{"formula": "clean (0001) facet of Ru", "case": "reaction [C8H19O3P]* + Ru(tmm)(CO)3 → [C8H19O3P]Ru(tmm)(CO)2* + CO (Ru(tmm)(CO)3 = tricarbonyl(trimethylenemethane)ruthenium) at a full inhibitor layer of octylphosphonic acid (bound by OctPO3H2 → PC8H18O3* + ½ H2; 5.7 per nm²), simulation cell cross-section 1.57 nm²", "xc": "rev-vdW-DF2//r2SCAN+rVV10", "remark": "not checked against measurements; a structure isn't fully relaxed; an inhibitor lifts off the surface, over an unknown barrier; from a constrained structure, not a true saddle", "ΔE_TS (vs. separated reactants) [eV]": 3.37, "reaction barrier from the adsorbed state [eV]": 3.67}
{"formula": "clean (111) facet of Cu", "case": "HfCl4 adsorbed on a full inhibitor layer of acetic acid (bound by AcOH → C2H3O2* + ½ H2; 6.7 per nm²), 1.48 nm² slab cell, gas phase at 10 Pa", "xc": "transition-state theory on r2SCAN+rVV10", "remark": "not checked against measurements; the inhibitors move aside, over an unknown barrier; with estimated vibrations", "log10 of the equilibrium fractional coverage by the intact molecule at 250 °C, ignoring reactions": -3.2}
{"formula": "TiN(111), with a full layer of O in the places of the next N, and H on one O in three, carrying the product of Ru(chd)(CO)3 → Ru(chd)(CO)2* + CO", "case": "H2 adsorbed, 0.93 nm² slab cell, gas phase at 10 Pa", "xc": "transition-state theory on optB88-vdW//r2SCAN+rVV10", "remark": "not checked against measurements", "log10 of the equilibrium fractional coverage by the intact molecule at 250 °C, ignoring reactions": -7.2}
{"formula": "a-Al₂O₃ surface covered with fluorine at 7.2 atoms/nm²", "case": "reaction Ru(EtCp)2 → Ru(EtCp)* + EtCp* (Ru(EtCp)2 = bis(ethylcyclopentadienyl)ruthenium), simulation cell cross-section 1.11 nm²", "xc": "HSE06-D3(BJ)//r2SCAN+rVV10", "remark": "r2SCAN+rVV10 missed its lab check on barriers; an unconfirmed saddle; crowded by its periodic images; one patch of a glass that a learned potential made; the saddle may be that of another motion; the slab has a lower form", "reaction barrier from the adsorbed state [eV]": 3.54, "ΔE_TS (vs. separated reactants) [eV]": 2.16}
{"formula": "clean (110) facet of W", "case": "MoCl5 adsorbed on a full inhibitor layer of (dimethylamino)dimethyl(3,3,3-trifluoropropyl)silane (bound by SiMe2(C2H4CF3)(NMe2) → SiC6H13NF3* + CH3*; 1.3 per nm²), 1.48 nm² slab cell, gas phase at 10 Pa", "xc": "transition-state theory on r2SCAN+rVV10", "remark": "not checked against measurements; the inhibitors move aside, over an unknown barrier; with estimated vibrations", "log10 of the equilibrium fractional coverage by the intact molecule at 400 °C, ignoring reactions": 0.0}
{"formula": "amorphous Ta₂O₅ surface with an OH density of 4.7 nm⁻² and chemisorbed O-Ru(EtCp)* formed when Ru(EtCp)(NC4H4) reacts at O-H* and releases pyrrole", "case": "reaction Ru(EtCp)* + H2 → RuH* + EtCpH, simulation cell cross-section 1.27 nm²", "xc": "rev-vdW-DF2//r2SCAN+rVV10", "remark": "not checked against measurements; a lower path may exist; one patch of a glass that a learned potential made; the slab has a lower form", "reaction barrier from the adsorbed state [eV]": 1.16, "ΔE_TS (vs. separated reactants) [eV]": 0.85}
{"formula": "a-HfO₂ with a surface OH coverage of 6.7 per nm²", "case": "trichloro(propyl)silane adsorbed, 1.19 nm² slab cell, gas phase at 10 Pa", "xc": "transition-state theory on ωB97M-V//r2SCAN+rVV10", "remark": "not checked against measurements; includes a rearrangement of the surface; one patch of a glass that a learned potential made", "log10 of the equilibrium fractional coverage by the intact molecule at 250 °C, ignoring reactions": -5.9}
{"formula": "wurtzite-phase ZnO(0001) hydroxylated to a coverage of 5.6 bridge-bonded OH per nm²", "case": "reaction [C4H9S]* + MoO2Cl2 → Cl* + [C4H9S]MoO2Cl at a full inhibitor layer of butanethiol (bound by BuSH + OH* → C4H9S* + H2O; 5.5 per nm²), less one molecule per cell,, 1.44 nm² slab cell, gas phase at 10 Pa", "xc": "transition-state theory on r2SCAN+rVV10", "remark": "not checked against measurements; from a constrained structure, not a true saddle; in the adsorbed product the ligand only bridges to the surface; other bonds change too; the polar slab has an unscreened field; the top may be a constrained point on the way into the layer; with estimated vibrations", "decadic logarithm of the reverse reaction rate constant, k in s⁻¹, at 400 °C": 5.5}
{"formula": "wz-CoO(0001) with 5.7 bridging OH nm⁻², as a model of the native oxide on cobalt", "case": "reaction Ru(PhEt)(Et-chd) → Ru(PhEt)* + Et-chd (Ru(PhEt)(Et-chd) = (1-ethyl-1,4-cyclohexadiene)(ethylbenzene)ruthenium), simulation cell cross-section 1.40 nm²", "xc": "rev-vdW-DF2//r2SCAN+rVV10", "remark": "r2SCAN+rVV10 missed its lab check on barriers; a lower path may exist; crowded by its periodic images; this method nearly closes the oxide's gap", "reaction barrier from the adsorbed state [eV]": 1.14}
{"formula": "a-SiO₂ surface covered with fluorine at 4.1 atoms/nm²", "case": "MoOCl4 adsorbed, simulation cell cross-section 1.45 nm²", "xc": "r2SCAN+rVV10", "remark": "one patch of a glass that a learned potential made; the slab has a lower form", "change in the cell's dipole moment on adsorption (positive if its positive end points outward) [e Å]": 0.02, "ZPE correction to E_ads [eV]": 0.02, "entropy change on adsorption (harmonic approximation, 250 °C, 1 bar) [J/(mol K)]": -172}
{"formula": "rutile SnO₂(110) terminated by 4.7 terminal and 4.7 bridging OH groups per nm²", "case": "tricarbonyl(trimethylenemethane)ruthenium adsorbed on a full inhibitor layer of (dimethylamino)trimethylsilane (bound by SiMe3(NMe2) + H* → SiC3H9* + C2H7N; 2.3 per nm²), less one molecule per cell,, simulation cell cross-section 1.29 nm²", "xc": "transition-state theory on optB88-vdW//r2SCAN+rVV10", "remark": "not checked against measurements; sensitive to the slab's thickness; with estimated vibrations", "Arrhenius activation energy of molecular desorption at 250 °C [eV]": 0.77, "log10 of the rate constant for non-dissociative desorption in s⁻¹ at 150 °C": 8.4, "log10 of the rate constant for non-dissociative desorption in s⁻¹ at 250 °C": 10.2, "log10 of the rate constant for non-dissociative desorption in s⁻¹ at 350 °C": 11.3}
{"formula": "amorphous MoO3 with 4.1 OH per nm² (a model of molybdenum's native oxide)", "case": "reaction [C5H4N]H* + HfCl4 → [C5H4N]HfCl3* + HCl at a full inhibitor layer of pyridine (bound by pyridine → C5H4N* + H*; 2.0 per nm²), less one molecule per cell,, 1.46 nm² cell", "xc": "rev-vdW-DF2//r2SCAN+rVV10", "remark": "not checked against measurements; a structure isn't fully relaxed; its electronic state is in doubt; one patch of a glass that a learned potential made", "reaction energy including product desorption, relative to the separated reactants [eV]": 0.58}
{"formula": "clean (111) facet of Pt", "case": "reaction Ru(acac)2(CO)2 → Ru(acac)(CO)2* + acac* (Ru(acac)2(CO)2 = bis(acetylacetonato)dicarbonylruthenium), simulation cell cross-section 1.67 nm²", "xc": "r2SCAN+rVV10", "remark": "this method missed its lab check on barriers; a higher saddle may lie on the way; its electronic state is in doubt; the saddle may be that of another motion", "ΔE_TS (vs. separated reactants) [eV]": -2.04}
{"formula": "amorphous WO3 with 4.1 OH per nm² (a model of tungsten's native oxide)", "case": "reaction O-[C5H13O2Si]* + MoO2Cl2 → O-MoO2Cl* + [C5H13O2Si]Cl at a full inhibitor layer of trimethoxy(propyl)silane (bound by Si(nPr)(OMe)3 + H* → SiC5H13O2* + CH4O; 2.0 per nm²), 1.46 nm² cell, gas at 10 Pa", "xc": "transition-state theory on r2SCAN+rVV10", "remark": "not checked against measurements; an unconfirmed saddle; one patch of a glass that a learned potential made; the separated products may be too high; with estimated vibrations", "log10 of the net rate per site in s⁻¹ at 250 °C, ignoring competing reactions": -10.6, "log10 of the net rate per site in s⁻¹ at 400 °C, ignoring competing reactions": -8.4, "log10 of the net rate per site in s⁻¹ at 550 °C, ignoring competing reactions": -7.0}
{"formula": "a-TiO₂ with a surface OH coverage of 4.1 per nm²", "case": "reaction O-[C3H9Si]* + TiCl4 → O-TiCl3* + [C3H9Si]Cl at a full inhibitor layer of (dimethylamino)trimethylsilane (bound by SiMe3(NMe2) + H* → SiC3H9* + C2H7N; 3.4 per nm²), less one molecule per cell,, 1.46 nm² slab cell, gas phase at 10 Pa", "xc": "transition-state theory on ωB97M-V//r2SCAN+rVV10", "remark": "not checked against measurements; one patch of a glass that a learned potential made; with estimated vibrations", "log10 of the first-order rate constant for reaction of the adsorbed species, in s⁻¹, at 250 °C": -0.1}
{"formula": "bare Ir(111)", "case": "reaction Ru(EtCp)2 → C14H17Ru* + H* (by C-H scission; Ru(EtCp)2 = bis(ethylcyclopentadienyl)ruthenium), 1.02 nm² cell", "xc": "optB88-vdW//r2SCAN+rVV10", "remark": "r2SCAN+rVV10 missed its lab check on barriers; a higher saddle may lie on the way; crowded by its periodic images; the adsorbed molecule has a nearly broken bond", "reaction barrier from the adsorbed state [eV]": 1.01}